{"formula": "Hg3Zn3S4Se2", "sg": "P3m1", "xc": "Stillinger-Weber (force field)", "minimum optical phonon frequency ω_min at the Γ point (imaginary modes negative) [cm^-1]": 29.14}
{"formula": "LiNiGa6", "sg": "P4/mmm", "xc": "HSE", "minimum optical phonon frequency ω_min at the Γ point (imaginary modes negative) [cm^-1]": 66.22}
{"formula": "HfVSi4C6", "sg": "Cm", "xc": "MACE-MPA-0 (machine-learned potential)", "minimum optical phonon frequency ω_min at the Γ point (imaginary modes negative) [cm^-1]": 112.8}
{"formula": "CaCo2Ga2", "sg": "I4/mmm", "xc": "PET-OMat-S (machine-learned potential)", "minimum optical phonon frequency ω_min at the Γ point (imaginary modes negative) [cm^-1]": 87.35}
{"formula": "ordered Ga0.2Al0.8P0.4As0.6", "sg": "I-4m2", "xc": "MACE-MPA-0 (machine-learned potential)", "minimum optical phonon frequency ω_min at the Γ point (imaginary modes negative) [cm^-1]": 74.77}
{"formula": "TiVGe2", "sg": "Pmm2", "xc": "GGA-PBEsol", "minimum optical phonon frequency ω_min at the Γ point (imaginary modes negative) [cm^-1]": 87.69}
{"formula": "Cd3GeO", "sg": "Pm-3m", "xc": "GGA-PBEsol", "minimum optical phonon frequency ω_min at the Γ point (imaginary modes negative) [cm^-1]": -81.19}
{"formula": "Ba4SiCl4", "sg": "C2/m", "xc": "PET-MAD-S 1.6 (machine-learned potential)", "minimum optical phonon frequency ω_min at the Γ point (imaginary modes negative) [cm^-1]": 41.86}
{"formula": "Fe7Ir", "sg": "P4/mmm", "xc": "PET-OMat-S (machine-learned potential)", "minimum optical phonon frequency ω_min at the Γ point (imaginary modes negative) [cm^-1]": 137.1}
{"formula": "In5AlP3Sb3", "sg": "P3m1", "xc": "optPBE-vdW", "minimum optical phonon frequency ω_min at the Γ point (imaginary modes negative) [cm^-1]": 25.20}
{"formula": "Rh7Zn", "sg": "Fm-3m", "xc": "GGA-PBEsol", "minimum optical phonon frequency ω_min at the Γ point (imaginary modes negative) [cm^-1]": 115.9}
{"formula": "Zr2WGe2", "sg": "P4/mbm", "xc": "PET-MAD-S 1.6 (machine-learned potential)", "minimum optical phonon frequency ω_min at the Γ point (imaginary modes negative) [cm^-1]": 87.15}
{"formula": "TaV2C2", "sg": "Immm", "xc": "GGA-PBEsol", "minimum optical phonon frequency ω_min at the Γ point (imaginary modes negative) [cm^-1]": 152.4}
{"formula": "ordered Mg0.4Hg0.2Zn0.4Se", "sg": "R3m", "xc": "SevenNet-l3i5 (machine-learned potential)", "minimum optical phonon frequency ω_min at the Γ point (imaginary modes negative) [cm^-1]": 24.40}
{"formula": "CrMo4Ni", "sg": "P3m1", "xc": "SevenNet-0 (machine-learned potential)", "minimum optical phonon frequency ω_min at the Γ point (imaginary modes negative) [cm^-1]": 32.68}
{"formula": "Mn3CuPtNi7", "sg": "Pmmm", "xc": "PET-OMat-S (machine-learned potential)", "minimum optical phonon frequency ω_min at the Γ point (imaginary modes negative) [cm^-1]": 90.07}
{"formula": "C3H5AuClN", "sg": "P21/m", "xc": "MACE-MPA-0+D3(BJ) (machine-learned potential)", "remark": "doubtful: it relaxed to a cell whose proportions differ from the given one's by over 8%", "minimum optical phonon frequency ω_min at the Γ point (imaginary modes negative) [cm^-1]": 29.24}
{"formula": "Sc2S2Te", "sg": "I4/mmm", "xc": "SevenNet-l3i5 (machine-learned potential)", "minimum optical phonon frequency ω_min at the Γ point (imaginary modes negative) [cm^-1]": -81.20}
{"formula": "Pd2AgSn", "sg": "P4/mmm", "xc": "r²SCAN", "remark": "doubtful: it relaxed to a cell whose proportions differ from the given one's by over 8%", "minimum optical phonon frequency ω_min at the Γ point (imaginary modes negative) [cm^-1]": 65.68}
{"formula": "δ-oxovanadium(V) phosphate", "xc": "GGA-PBEsol", "minimum optical phonon frequency ω_min at the Γ point (imaginary modes negative) [cm^-1]": -25.23, "one-third of the trace of the high-frequency dielectric tensor": 4.063, "directionally averaged long-wavelength refractive index": 2.016, "refractive index difference n_e − n_o": 0.180}
{"formula": "K2H4CoS2O10", "sg": "P-1", "xc": "MACE-MPA-0 (machine-learned potential)", "minimum optical phonon frequency ω_min at the Γ point (imaginary modes negative) [cm^-1]": 61.19}
{"formula": "CoRuAl", "sg": "P3m1", "xc": "PET-OMat-S (machine-learned potential)", "minimum optical phonon frequency ω_min at the Γ point (imaginary modes negative) [cm^-1]": 70.45}
{"formula": "TaRuCoAl", "sg": "Pmmm", "xc": "GGA-PBEsol", "minimum optical phonon frequency ω_min at the Γ point (imaginary modes negative) [cm^-1]": 144.9}
{"formula": "C28H10F8Se4", "sg": "P21/c", "xc": "rVV10", "minimum optical phonon frequency ω_min at the Γ point (imaginary modes negative) [cm^-1]": 13.66}